Simulation summary

[HSE06 hybrid DFT] 3C-SiC (F-43m), interstitial Si, 3C polytype, charge +3, spin 1/2, about C3v symmetry, nucleus: C with 4 Si at 1.87 to 1.91 Å, 4.73 Å from the atom with the most spin, mean of 3 alike (remark: the cell is far too small for this state): ¹³C hyperfine A-tensor eigenvalue closest to zero = 22.6 MHz, intermediate-magnitude principal value of the ¹³C hyperfine tensor = 22.6 MHz, largest-magnitude principal value of the ¹³C hyperfine tensor = 22.7 MHz, core contribution to A_iso(¹³C) = 0.65 MHz
[HSE06 hybrid DFT] C (Fd-3m), Ag_C, charge +1, spin 1, about C3v symmetry, nucleus: C with 3 C at 1.48 to 1.51 Å and 1 Ag at 1.89 Å, with the most spin, mean of 3 alike: ¹³C hyperfine A-tensor eigenvalue closest to zero = 2.84 MHz, intermediate-magnitude principal value of the ¹³C hyperfine tensor = 4.23 MHz, largest-magnitude principal value of the ¹³C hyperfine tensor = 77.5 MHz, core contribution to A_iso(¹³C) = -30.3 MHz